Computed values

Crystal, Symmetry, Theory, Splitting of the top two valence bands [eV]
Y2ZnPtO6, P21/c, r2SCAN, 0.00
trigonal KYSnBr6, No. 163, r2SCAN+rVV10, 0.00
Na3SbS3, P213, r2SCAN, 0.00
tetragonal HfZr2Ni4Sb4, No. 121, r2SCAN, 0.00
Ba2Pb, Pnma, r2SCAN, 0.07
rhombohedral PtSi64, No. 166, r2SCAN, 0.00
cubic RbBaHgBi, No. 216, r2SCAN+rVV10, 0.40
monoclinic Hf3O3N2, No. 8, r2SCAN, 0.20
trigonal Ag2InGaO4, No. 164, r2SCAN, 0.00
Rb2SrI2Cl2, I4/mmm, r2SCAN+rVV10, 0.00
rhombohedral Sr6La2Al5Ta3O24, No. 166, r2SCAN, 0.04
CsK2F3, P-3m1, r2SCAN, 0.00
Rb2Hg3Cl8, C2/m, r2SCAN+rVV10, 0.11
Zn2As2O7, C2/m, r2SCAN, 0.51
monoclinic Na3Pm2HoSe6, No. 12, r2SCAN+rVV10, 0.00
monoclinic SrMgP3O2N5, No. 14, r2SCAN, 0.00
cubic Rh2Zr2O7, No. 227, r2SCAN, 0.00
monoclinic CsUO3F, No. 11, r2SCAN, 0.13
tetragonal Na6SnO5, No. 107, r2SCAN, 0.40
C6H9BrN4O, P-1, r2SCAN+rVV10, 0.39
rhombohedral Ba4CeS6, No. 167, r2SCAN+rVV10, 0.00
monoclinic Pr2Ti2O7, -, r2SCAN, 0.01
rhombohedral Li3NdSe3, No. 148, r2SCAN, 0.02
monoclinic RbErBeF6, No. 11, r2SCAN, 0.00